Computed values

- scheelite-type YAsO$_4$: HSE06 with spin-orbit coupling where it matters, at 300 K m*$_{DOS}$,e (HSE06) 0.48 mₑ